rubidium thallium rhenium fluoride (RbTl<sub>2</sub>ReF<sub>8</sub>) in P2/m, no. 10 | r2SCAN | electron mass 2° off the ab-plane normal: 19 m_0
intermetallic Ti<sub>2</sub>Pd<sub>3</sub>Sn in P-3m1, no. 164 | r2SCAN | NN Ti–Pd separation: 2.59 Å | NN Pd–Sn separation: 2.75 Å
CsScSnF6 in P3 | r2SCAN | energy above the ground-state hull: 68 meV/atom | E<sub>coh</sub>: 4.81 eV/atom | mass per unit volume: 3.81 g cm⁻³ | ΔE<sub>f</sub> with SOC: -3.339 eV/atom
gallaborane in C2/c, no. 15 | r2SCAN+rVV10 | C<sub>46</sub>: 0.5 GPa
Sc<sub>6</sub>GeAs<sub>5</sub> in C2/m, no. 12 | r2SCAN | formation energy from the elements: -1.43 eV/atom
intermetallic La<sub>2</sub>IrPt<sub>3</sub>Ga<sub>4</sub> in P-4m2, no. 115 | r2SCAN | shear elastic modulus: 35.7 GPa | Young's modulus E: 98.4 GPa | ν: 0.38 | mass per unit volume: 11.5 g cm⁻³ | inverse volume compressibility: 134 GPa | universal anisotropy index (5G_V/G<sub>R</sub> + K<sub>V</sub>/K<sub>R</sub> − 6): 0.30
intermetallic HfTiZn<sub>4</sub> in F-43m, no. 216 | r2SCAN | density of states at the Fermi energy including spin-orbit interaction: 0.39 per eV per atom | cohesive energy E<sub>c</sub> including the spin-orbit interaction: 3.06 eV/atom
SnGeTe<sub>3</sub> in P-31m, no. 162 | r2SCAN+rVV10 | C<sub>11</sub>: 61.1 GPa | C<sub>12</sub>: 24.9 GPa | C<sub>13</sub>: 15.7 GPa | C<sub>33</sub>: 33.9 GPa | C<sub>44</sub>: 8.5 GPa | C<sub>15</sub>: 5.3 GPa
intermetallic V<sub>2</sub>MnIr in F-43m, no. 216 | r2SCAN | real part of the relative permittivity at 633 nm: 20 | imaginary dielectric function ε<sub>2</sub>(633 nm): 40
germanium(II) oxide in P2<sub>1</sub>2<sub>1</sub>2<sub>1</sub>, no. 19 | r2SCAN + spin-orbit coupling | r2SCAN band gap with spin-orbit coupling: 1.20 eV
intermetallic Ca<sub>8</sub>Pt<sub>2</sub>Sn in C2/m, no. 12, 119Sn Mössbauer spectrum | r2SCAN | Sn IS vs. CaSnO<sub>3</sub> or SnO<sub>2</sub>: 1.87 mm/s | Mössbauer quadrupole splitting of tin: -0.72 mm/s | electric field gradient (EFG) V<sub>zz</sub> at tin nuclei: 8.39 ×10²¹ V/m² | Sn quadrupolar asymmetry parameter η<sub>Q</sub>: 0.45
lanthanum palladium sulfide (La<sub>2</sub>PdS<sub>3</sub>) in C2/c, no. 15 | r2SCAN+rVV10 | average Bader volume of La: 21.2 Å^3 | average Bader volume of Pd: 24.4 Å^3 | average Bader volume of S: 28.0 Å^3
CaGa<sub>3</sub>B<sub>4</sub>O<sub>12</sub> in R32, no. 155 | r2SCAN | per-atom electron population of the occupied Ga(4s) states: 0.5 | occupied Ga 4s band center relative to the Fermi level: -6.70 eV | per-atom electron population of the occupied Ga(4p) states: 0.8 | occupied Ga 4p band center relative to the Fermi level: -4.50 eV | per-atom electron population of the occupied B(2p) states: 1.0 | occupied B 2p band center relative to the Fermi level: -4.40 eV
sodium strontium aluminum fluoride (Na<sub>2</sub>Sr<sub>7</sub>Al<sub>6</sub>F<sub>34</sub>) in C2/m, no. 12 | r2SCAN shifted to the HSE06 gap | lowest photon energy with direct absorption coefficient α<sub>dir</sub> ≥ 1 μm⁻¹: 9.76 eV | calculated offset of the absorption onset above the band gap: 0.23 eV | lowest photon energy with direct absorption coefficient α<sub>dir</sub> ≥ 10 μm⁻¹: 10.66 eV | α at 589 nm (direct transitions only): 0.00 per μm | ideal solar cell efficiency η (thickness L = 0.5 μm, direct absorption): 0.0 %
yttrium manganese chloride (YMnCl<sub>6</sub>) in C2, no. 5 | r2SCAN+U+rVV10 | average Bader charge of Y: 2.18 e | average Bader charge of Mn: 1.61 e | average Bader charge of Cl: -0.63 e
Ba3GaAlGe2 in Imm2 | r2SCAN | average Bader volume of Ba: 31.2 Å^3 | average Bader volume of Ga: 28.6 Å^3 | average Bader volume of Al: 18.3 Å^3 | average Bader volume of Ge: 40.4 Å^3